wurtzite GaN (space group #186), Fe<sub>Ga</sub>-In<sub>Ga</sub> pair, charge +1, spin 2, about Cs symmetry, nucleus: Ga with 4 N at 1.93 to 1.96 Å, 3.22 Å from the atom with the most spin, mean of 2 alike | DD-PBE0 on HSE06 geometries | quadrupole coupling eQVzz/h of ⁶⁹Ga: 9.40 MHz | net spin on the atom (in its Voronoi cell): 0.013 electrons